Q: What does r2SCAN meta-GGA give for KS (P-62m)?
A: The shear modulus is 11 GPa and the Young's modulus is 27 GPa.

Q: What does r2SCAN meta-GGA give for CsLiCo4As4 (P4/mmm)?
A: The shear modulus is 27.4 GPa and the Young's modulus is 71.8 GPa.

Task: estimate the r2SCAN meta-GGA result for rock salt ThC.
Answer: shear modulus 78.1 GPa and Young's modulus 198 GPa

Task: estimate the r2SCAN meta-GGA result for NaTaSb2O6 (P-31c).
Answer: shear modulus 17.8 GPa and Young's modulus 43 GPa

Task: estimate the r2SCAN meta-GGA result for W4GeSi (I422).
Answer: shear modulus 114 GPa and Young's modulus 301 GPa

Q: What does GGA-PBE give for Y2Ir2In (P4/mbm)?
A: The shear modulus is 34 GPa and the Young's modulus is 92 GPa.

Q: What does r2SCAN meta-GGA give for LuAuAl (Pnma)?
A: The shear modulus is 51 GPa and the Young's modulus is 132 GPa.

Q: What does r2SCAN meta-GGA give for CsCu3O4 (P4/mmm)?
A: The shear modulus is 24 GPa and the Young's modulus is 63 GPa.